Fr2HfS3 (space group Cmcm)
functional: r2SCAN+rVV10
computed band gap: 2.39 eV

PbInSe2 (space group Cm)
functional: r2SCAN+rVV10
computed band gap: 0.60 eV